amorphous In-Ga-Zn oxide (In:Ga:Zn = 2:1:3), O atom (bonded to 2 In and 2 Zn; 2.67 Å from the defect) at an O vacancy holding two H (charge +2; as one H on metal and a hydroxyl; the missing O was bonded to 3 In and 1 Zn; nearest metals In at 2.0 Å, Zn at 2.3 Å, In at 2.4 Å, In at 2.8 Å and Zn at 2.8 Å) / HSE06 on r2SCAN geometries (remark: such values missed their lab check; a learned potential made the glass) / ¹⁷O NMR quadrupolar coupling parameter C_Q -2.48 MHz
amorphous indium zinc oxide with an atomic In:Zn ratio of 1:5, O atom (bonded to 1 In and 3 Zn; 3.52 Å from the defect) at interstitial H (charge -1; as a hydroxyl; nearest metals Zn at 2.5 Å, Zn at 2.5 Å, Zn at 2.5 Å, Zn at 2.6 Å and Zn at 3.1 Å) / LAK on r2SCAN geometries (remark: such values missed their lab check; a learned potential made the glass; it may ionize in a larger cell; metals trap two of the electrons, and in HSE06 such forms are almost never as stable as charge +1) / ¹⁷O NMR quadrupolar coupling parameter C_Q 2.90 MHz
amorphous InGaZnO4, O atom (bonded to 1 In, 1 Ga and 1 Zn; 3.09 Å from the defect) at an O vacancy holding one H (charge -1; as H on metal; the missing O was bonded to 2 Ga and 1 Zn; nearest metals Ga at 1.4 Å, Zn at 1.9 Å, Ga at 2.3 Å, Ga at 3.0 Å and Zn at 3.4 Å) / LAK on r2SCAN geometries (remark: such values missed their lab check; a learned potential made the glass; it may ionize in a larger cell; metals trap two of the electrons, and in HSE06 such forms are almost never as stable as charge +1) / ¹⁷O NMR quadrupolar coupling parameter C_Q 3.63 MHz
amorphous In-Ga-Zn oxide (In:Ga:Zn = 2:3:1), O atom (bonded to 1 In and 2 Ga; 1.50 Å from the defect) at interstitial H (charge -1; as a hydroxyl; nearest metals Ga at 2.3 Å, Ga at 2.4 Å, In at 2.7 Å, In at 2.8 Å and In at 3.0 Å) / r2SCAN meta-GGA (remark: such values missed their lab check; a learned potential made the glass; metals trap two of the electrons, and in HSE06 such forms are almost never as stable as charge +1; includes a lasting rearrangement of the glass) / ¹⁷O NMR quadrupolar coupling parameter C_Q 4.31 MHz / ηQ 0.61
amorphous In-Ga-Zn oxide (In:Ga:Zn = 3:1:2), O atom (of a hydroxyl; neighbours Zn at 2.08 Å (which has 5 O), In at 2.16 Å (6 O); H at 0.976 Å; 0.98 Å from the defect) at interstitial H (charge +1; as a hydroxyl; nearest metals In at 2.4 Å, In at 2.4 Å, Ga at 2.4 Å, Zn at 2.6 Å and Zn at 3.2 Å) / HSE06 on r2SCAN geometries (remark: such values missed their lab check; a learned potential made the glass; the sign means little, as η is near 1) / ¹⁷O NMR quadrupolar coupling parameter C_Q 6.04 MHz / ηQ 0.92
amorphous Ga-Zn oxide (Ga:Zn = 5:1), O atom (bonded to 2 Ga and 1 Zn; 2.86 Å from the defect) at an O vacancy with one H 2.9 Å away (charge -1; as H on metal; the missing O was bonded to 3 Ga; the metals nearest to the vacant site are Ga at 1.6 Å, Ga at 1.6 Å, Ga at 2.1 Å, Ga at 3.4 Å and Ga at 3.4 Å) / LAK on r2SCAN geometries (remark: such values missed their lab check; a learned potential made the glass; metals trap two of the electrons) / ¹⁷O NMR quadrupolar coupling parameter C_Q 5.19 MHz
amorphous In-Ga-Zn oxide (In:Ga:Zn = 1:4:1), O atom (bonded to 1 In and 2 Ga; 3.57 Å from the defect) at interstitial H (charge -1; as a hydroxyl; nearest metals Zn at 2.4 Å, Ga at 2.5 Å, Zn at 2.6 Å, Ga at 2.6 Å and In at 3.1 Å) / r2SCAN meta-GGA (remark: such values missed their lab check; a learned potential made the glass; metals trap two of the electrons, and in HSE06 such forms are almost never as stable as charge +1; includes a lasting rearrangement of the glass) / ¹⁷O NMR quadrupolar coupling parameter C_Q 3.10 MHz / ηQ 0.37
amorphous gallium zinc oxide with an atomic Ga:Zn ratio of 2:1, O atom (bonded to 1 Ga and 2 Zn; 2.84 Å from the defect) at an O vacancy (charge +2; the missing O was bonded to 2 Ga and 1 Zn; nearest metals Zn at 2.2 Å, Ga at 2.9 Å, Ga at 3.4 Å, Ga at 3.4 Å and Zn at 3.4 Å) / r2SCAN meta-GGA (remark: such values missed their lab check; a learned potential made the glass; includes a lasting rearrangement of the glass) / ¹⁷O NMR quadrupolar coupling parameter C_Q 4.59 MHz / ηQ 0.39
a-InGaZnO (In:Ga:Zn = 1:1:2), O atom (bonded to 1 Ga and 2 Zn; to 1 In, 1 Ga and 1 Zn without the defect; 2.45 Å from the defect) at an O vacancy (charge 0; the missing O was bonded to 1 In and 2 Zn; nearest metals Zn at 1.9 Å, Zn at 2.0 Å, Ga at 2.7 Å, In at 2.7 Å and Zn at 3.5 Å) / HSE06 on r2SCAN geometries (remark: such values missed their lab check; a learned potential made the glass) / ¹⁷O NMR quadrupolar coupling parameter C_Q 5.77 MHz
amorphous gallium zinc oxide with an atomic Ga:Zn ratio of 1:1, O atom (bonded to 2 Ga and 1 Zn at 1.84 to 2.03 Å), defect-free, quenched sample 5 / LAK on r2SCAN geometries (remark: such values missed their lab check; a learned potential made the glass) / ¹⁷O NMR quadrupolar coupling parameter C_Q 4.05 MHz
amorphous Ga-Zn oxide (Ga:Zn = 1:5), O atom (bonded to 1 Ga and 3 Zn at 1.86 to 2.11 Å), defect-free, quenched sample 3 / LAK on r2SCAN geometries (remark: such values missed their lab check; a learned potential made the glass) / ¹⁷O NMR quadrupolar coupling parameter C_Q -2.11 MHz
amorphous indium zinc oxide with an atomic In:Zn ratio of 1:2, O atom (bonded to 1 In and 3 Zn; 3.16 Å from the defect) at an O vacancy holding one H (charge +1; as H on metal; the missing O was bonded to 2 In and 2 Zn; nearest metals Zn at 1.9 Å, In at 2.3 Å, Zn at 2.6 Å, In at 2.7 Å and Zn at 3.1 Å) / r2SCAN meta-GGA (remark: such values missed their lab check; a learned potential made the glass) / ¹⁷O NMR quadrupolar coupling parameter C_Q -2.29 MHz / ηQ 0.66
amorphous gallium zinc oxide with an atomic Ga:Zn ratio of 1:2, O atom (bonded to 1 Ga and 2 Zn; to 2 Ga and 1 Zn without the defect; 3.60 Å from the defect) at interstitial H (charge -1; as a hydroxyl; nearest metals Ga at 2.3 Å, Ga at 2.5 Å, Ga at 2.5 Å, Zn at 3.0 Å and Zn at 3.5 Å) / LAK on r2SCAN geometries (remark: such values missed their lab check; a learned potential made the glass; metals trap two of the electrons, and in HSE06 such forms are almost never as stable as charge +1) / ¹⁷O NMR quadrupolar coupling parameter C_Q 3.31 MHz
amorphous form of Ga2O3, O atom (bonded to 3 Ga; 2.66 Å from the defect) at an O vacancy holding one H (charge +1; as H on metal; the missing O was bonded to 3 Ga; nearest metals Ga at 1.8 Å, Ga at 2.2 Å, Ga at 2.3 Å, Ga at 3.1 Å and Ga at 3.6 Å) / r2SCAN meta-GGA (remark: such values missed their lab check; a learned potential made the glass) / ¹⁷O NMR quadrupolar coupling parameter C_Q 6.13 MHz / ηQ 0.74
amorphous In-Ga-Zn oxide (In:Ga:Zn = 3:1:1), O atom (bonded to 2 In and 1 Zn; 3.29 Å from the defect) at an O vacancy with one H 3.9 Å away (charge +1; as H on metal; the missing O was bonded to 1 In and 3 Zn; the metals nearest to the vacant site are Zn at 2.0 Å, Zn at 2.1 Å, Zn at 2.4 Å, In at 2.5 Å and In at 3.0 Å) / HSE06 on r2SCAN geometries (remark: such values missed their lab check; a learned potential made the glass) / ¹⁷O NMR quadrupolar coupling parameter C_Q 3.48 MHz
amorphous indium gallium oxide with an atomic In:Ga ratio of 1:1, O atom (bonded to 3 In and 1 Ga; 2.53 Å from the defect) at an O vacancy (charge +2; the missing O was bonded to 3 In and 1 Ga; nearest metals In at 2.0 Å, In at 2.1 Å, Ga at 2.3 Å, In at 2.5 Å and Ga at 3.3 Å) / HSE06 on r2SCAN geometries (remark: such values missed their lab check; a learned potential made the glass) / ¹⁷O NMR quadrupolar coupling parameter C_Q -2.54 MHz
amorphous In-Ga oxide (In:Ga = 2:1), O atom (bonded to 2 In and 1 Ga; 2.69 Å from the defect) at an O vacancy holding two H (charge +2; as one H on metal and a hydroxyl; the missing O was bonded to 4 In; nearest metals In at 2.1 Å, In at 2.2 Å, In at 2.5 Å, In at 2.6 Å and Ga at 3.6 Å) / HSE06 on r2SCAN geometries (remark: such values missed their lab check; a learned potential made the glass) / ¹⁷O NMR quadrupolar coupling parameter C_Q 6.35 MHz
amorphous indium gallium oxide with an atomic In:Ga ratio of 1:5, O atom (bonded to 2 In and 1 Ga at 1.81 to 2.17 Å), defect-free, quenched sample 4 / LAK on r2SCAN geometries (remark: such values missed their lab check; a learned potential made the glass) / ¹⁷O NMR quadrupolar coupling parameter C_Q 4.58 MHz
amorphous indium gallium oxide with an atomic In:Ga ratio of 1:2, O atom (bonded to 1 In and 2 Ga at 1.84 to 2.12 Å) (the lower in coupling of 2 such), defect-free, quenched sample 4 / LAK on r2SCAN geometries (remark: such values missed their lab check; a learned potential made the glass) / ¹⁷O NMR quadrupolar coupling parameter C_Q 4.46 MHz
amorphous In-Ga-Zn oxide (In:Ga:Zn = 1:2:1), O atom (bonded to 1 In, 1 Ga and 2 Zn; 2.87 Å from the defect) at interstitial H (charge -1; as a hydroxyl; nearest metals In at 2.5 Å, Zn at 2.6 Å, In at 2.7 Å, In at 2.7 Å and Zn at 2.8 Å) / r2SCAN meta-GGA (remark: such values missed their lab check; a learned potential made the glass; it may ionize in a larger cell; metals trap two of the electrons, and in HSE06 such forms are almost never as stable as charge +1; includes a lasting rearrangement of the glass) / ¹⁷O NMR quadrupolar coupling parameter C_Q 3.66 MHz / ηQ 0.27
amorphous indium zinc oxide with an atomic In:Zn ratio of 2:1, O atom (bonded to 1 In and 3 Zn; 3.36 Å from the defect) at interstitial H (charge +1; as a hydroxyl; nearest metals Zn at 2.4 Å, Zn at 2.5 Å, Zn at 2.5 Å, In at 2.8 Å and Zn at 2.9 Å) / LAK on r2SCAN geometries (remark: such values missed their lab check; a learned potential made the glass) / ¹⁷O NMR quadrupolar coupling parameter C_Q -1.40 MHz
amorphous In-Ga-Zn oxide (In:Ga:Zn = 4:1:1), O atom (bonded to 4 In; 3.63 Å from the defect) at interstitial H (charge +1; as a hydroxyl; nearest metals In at 2.7 Å, Zn at 2.7 Å, Zn at 2.8 Å, In at 2.8 Å and In at 2.9 Å) / HSE06 on r2SCAN geometries (remark: such values missed their lab check; a learned potential made the glass) / ¹⁷O NMR quadrupolar coupling parameter C_Q 1.63 MHz
amorphous In-Zn oxide (In:Zn = 1:3), O atom (bonded to 3 In and 1 Zn; 3.12 Å from the defect) at an O vacancy (charge 0; the missing O was bonded to 2 In and 2 Zn; nearest metals In at 1.5 Å, In at 2.0 Å, Zn at 2.5 Å, Zn at 2.9 Å and Zn at 3.0 Å) / LAK on r2SCAN geometries (remark: such values missed their lab check; a learned potential made the glass; includes a lasting rearrangement of the glass) / ¹⁷O NMR quadrupolar coupling parameter C_Q 2.25 MHz
a-InGaZnO (In:Ga:Zn = 1:1:4), O atom (bonded to 2 Ga and 1 Zn; 2.41 Å from the defect) at an O vacancy (charge +2; the missing O was bonded to 1 In, 1 Ga and 2 Zn; nearest metals Zn at 2.1 Å, Zn at 2.3 Å, Ga at 2.3 Å, In at 2.6 Å and Ga at 2.9 Å) / LAK on r2SCAN geometries (remark: such values missed their lab check; a learned potential made the glass) / ¹⁷O NMR quadrupolar coupling parameter C_Q 4.25 MHz